Cr6 Ir5 Ru1 (Immm), 99Ru Mössbauer spectroscopy / DFT (r2SCAN) / isomer shift at Ru nuclei with respect to a metallic Ru absorber: 0.02 mm/s / quadrupole coupling eQV_zz at the Ru site: 0.19 mm/s / zz component of the Ru electric-field-gradient tensor in its principal axis system: 2.52 ×10²¹ V/m² / EFG asymmetry parameter η at the Ru site: 0.07